Calculated properties

formula, method, remark, D(0 K) [eV]
gas-phase dissociation Si(OtBu)3⁻ → Si(OtBu)2 + OtBu⁻, ωB97M-V//ωB97X-D3(BJ), not checked against measurements, 2.46
CCl⁺ formation from gaseous ClCO⁺ by neutral loss of O, ωB97M-V//ωB97X-D3(BJ), not checked against measurements, 7.73
the gas-phase dissociation Ru(allyl)2(CO)2⁺ → Ru(allyl)2(CO)⁺ + CO, ωB97M-V//ωB97X-D3(BJ), not checked against measurements, 0.75
the gas-phase dissociation Nb(NtBu)F⁻ → Nb(NtBu) + F⁻, ωB97M-V//ωB97X-D3(BJ), not checked against measurements; a ground state's spin is unsure, 3.91